Computed values

formula  symmetry  theory  remark  result
CuRh4Sb3Sr2  P-4m2  r2SCAN  metallic, and in good metals electrons carry most of the heat  Pugh's ductility index (B/G) 3.44; longitudinal wave velocity 4.30 km s⁻¹; transverse acoustic velocity 1.97 km s⁻¹; Debye velocity 2.22 km s⁻¹; T_D 240 K; minimum lattice thermal conductivity 0.60 W m-1 K-1
Hf3K2MnS8  R3m  r2SCAN+rVV10  -  density-of-states mass of conduction electrons 2.0 m_0; effective density of states in the conduction band at room temperature 6.9e+19 cm^-3; energy offset of the next same-spin conduction band 0.00 eV; hole mass 2.1 m_0; hole density-of-states effective mass 4.0 m_0; effective density of states for holes at room temperature 2e+20 cm^-3
HfNb2Ta4  Ama2  r2SCAN  -  Bader partial charge averaged over Hf sites 0.84 e; Bader partial charge averaged over Ta sites -0.31 e; Bader partial charge averaged over Nb sites 0.21 e
RbNbO(SO4)2  Pnma  r2SCAN  -  formation enthalpy -1.97 eV/atom
PmHBr2  R3m  HSE06  4f levels left out  computed minimum vertical gap between the valence and conduction bands 4.62 eV
GeSn3  P-4m2  r2SCAN  -  resistivity × MFP, worst axis 334 ×10⁻¹⁶ Ω m²
BiNi2O6Sm  R3  r2SCAN+U  -  valence-band hole effective mass within the ab plane 6.5 m_0; m_h* along c 5.2 m_0
Au2TiZn  Fm-3m  r2SCAN  -  total DOS at the Fermi energy calculated with SOC 0.54 per eV per atom
HgMgS2  I-42d  r2SCAN  -  valence-band hole effective mass within the ab plane 1.3 m_0; m_h* along c 1.1 m_0
Hf6RuSb2  P-62m  r2SCAN  -  Im ε_inter at ħω = 3 eV 16; Im ε_inter at ħω = 5 eV 11
S4SiTe4V4  F-43m  r2SCAN  -  C11 71.4 GPa; C12 26.6 GPa; C44 38.0 GPa
Al5Ca3  Cmcm  r2SCAN  -  plasma frequency 2.76 eV; root-mean-square Fermi velocity 5.03 ×10⁵ m/s; product of electrical resistivity ρ and carrier mean free path λ 34.2 ×10⁻¹⁶ Ω m²; lowest plasma frequency ω_p 1.79 eV; ω_p,max 3.71 eV; ρλ along the most favorable axis 19.4 ×10⁻¹⁶ Ω m²